Calculated properties

Q: What does HSE06 ΔSCF on r²SCAN geometries give for an In atom (with a share of the trapped electrons; neighbours O at 2.09, 2.22, 2.32 and 2.33 Å; nearest metal Zn at 2.49 Å; 3.37 Å from the defect) at interstitial H (charge -1; as a hydroxyl; nearest metals Ga at 2.3 Å, Zn at 2.5 Å, Zn at 2.6 Å, In at 3.0 Å and Zn at 3.1 Å) in a-InGaZnO4 cooled at a rate of 3 × 10¹² K/s (remark: not checked against measurements; a learned potential made the glass; it may ionize in a larger cell; metals trap two of the electrons, and in HSE06 such forms are almost never as stable as charge +1; without the cell's charged background, about 0.2 eV higher per unit of positive charge)?
A: The In 3d binding energy relative to the average for indium in the defect-free film is -0.64 eV.